BaZrO3 (I4/mcm)
functional: HSE06
computed band gap: 4.7 eV
observed: BaZrO3 (cubic perovskite, Pm-3m): band gap = 5.33 eV

TaAl15Sb12As4 (R3m)
functional: r2SCAN+rVV10
computed band gap: 0.6 eV